DFT results

## MgZn3Te4 (space group P-43m)
r2SCAN+D4 results
remark: without LO-TO splitting
highest-frequency Γ mode without LO–TO splitting: 272 cm⁻¹